DFT results

At the RPBE//r²SCAN+rVV10 level, the ligand transfer F* + SiF2Cl2 → Cl* + SiF3Cl, which hands Cl to a top Si atom (originally bonded to 3 O and 1 F) on SiO2(101) (α-cristobalite) with 4.9 F nm⁻² (A = 1.63 nm² per surface cell) (remark: not checked against measurements) shows an initial-state adsorption energy E_ads (negative values indicate binding) of 0.19 eV, an energy of the separated products relative to the separated reactants of 0.05 eV, a reaction energy before product desorption, relative to the separated reactants of 0.19 eV and an energy to desorb the gaseous product of -0.14 eV.
At the r²SCAN+rVV10 level, the etch step (*Ge)3Ge(NH2) + HF(g) → (*Ge)2GeF(NH2) + *GeH (HF breaking the Ge-Ge back bond) on Ge(111), with one H on each top Ge atom (1.25 nm² cell) (remark: not checked against measurements) shows an initial-state adsorption energy E_ads (negative values indicate binding) of -0.67 eV and a reaction energy relative to the separated reactants of 0.38 eV.
At the r²SCAN+rVV10 level, the reaction SiH(NMe2)3 → SiH(NMe2)2* + NMe2* (dissociative adsorption) on bare β-Si3N4(0001) (lateral cell size 1.50 nm²) (remark: not checked against measurements) shows an initial-state adsorption energy ΔE_ads (negative if energetically favourable) of -3.96 eV, a reaction energy ΔE (separated reactants → product) of -2.72 eV and a reaction energy referenced to the separated reactants, for the most favorable site found of -4.97 eV.
According to RPBE//r²SCAN+rVV10, the etch step (*Si)2(*SiI)SiI + NH3(g) → (*Si)2(*SiI)Si(NH2) + HI(g) (NH3 replacing I) on Si(100)-(2×1), with one I on each dimer atom (1.18 nm² cell) (remark: not checked against measurements; includes the strain of a crowded layer) has a binding energy of the reactant to the surface (negative if bound) of -0.02 eV, an E_rxn (non-interacting products minus non-interacting reactants) of -0.02 eV, an energy of the adsorbed products relative to the separated reactants of 0.12 eV and an E_des of the gaseous product of -0.13 eV.
According to r²SCAN+rVV10, the reaction NH3 → NH2* + H* (dissociative adsorption) on adsorbate-free Co(0001) (lateral cell area of 0.84 nm²) (remark: not checked against measurements) has a binding energy before reaction (negative if bound) of -0.97 eV, a reaction energy from separated reactants to product of -0.94 eV and a reaction energy for the lowest-energy site found, from separated reactants to product of -1.11 eV.
According to HSE06-D3(BJ)//r²SCAN+rVV10, the etch step SF6(g) → 2 F (each on 2 Hf) + SF4 (on 1 O), with the surface's O-Hf formed, and Hf-O parted (SF6 breaking its S-F bond) on adsorbate-free m-HfO2(001) (A = 1.06 nm² per surface cell) (remark: not checked against measurements; the surface is metastable, as it has a lower form) has an initial-state adsorption energy E_ads (negative values indicate binding) of -0.34 eV and a reaction energy relative to the separated reactants of -3.54 eV.
At the ωB97M-V//r²SCAN+rVV10 level, the etch step *Ga + *PH2 + HBr(g) → *Ga-Br + PH3(g) (HBr turning PH2 into PH3; once the site has reacted with 2 HBr) on pristine GaP(110) surface (A = 1.25 nm² per surface cell) (remark: not checked against measurements) shows an initial-state adsorption energy E_ads (negative values indicate binding) of -0.43 eV, an energy of the separated products relative to the separated reactants of 0.49 eV, an overall reaction energy at the most favorable site found, separated reactants to separated products of -0.96 eV and a reaction energy before product desorption, relative to the separated reactants of -0.52 eV.
At the r²SCAN+rVV10 level, the etch step CF3I(g) → CF3 (on 2 Mg and 1 O) + I (on 2 Mg), with the surface's Mg-O parted (CF3I breaking its C-I bond) on bare MgO(100) (1.41 nm² cell) (remark: not checked against measurements) shows a binding energy of the reactant to the surface (negative if bound) of -0.45 eV and a product energy relative to the separated reactants of -1.66 eV.